crystal, space group, method, result
AgCu3Pt2, P3m1, r²SCAN-L, enthalpy of formation -0.07 eV per atom
rhombohedral Y2GaTe, R-3m, r2SCAN meta-GGA, mass per unit volume 5.637 g/cm3; average nearest-neighbor distance 2.994 Å; a-axis length 4.117 Å; c-axis length 22.59 Å; mean distance between the yttrium site and the 6 closest atoms 3.034 Å
Ca4TaNbN6, C2, optB88-vdW, enthalpy of formation -1.52 eV per atom
tetragonal BaPtSn2Si, I4mm, r2SCAN meta-GGA, mass per unit volume 8.128 g/cm3; average nearest-neighbor distance 2.732 Å; a-axis length 4.764 Å; c-axis length 10.77 Å; mean nearest-neighbour (NN) separation for tin 2.725 Å; mean nearest-neighbour (NN) separation for silicon 2.360 Å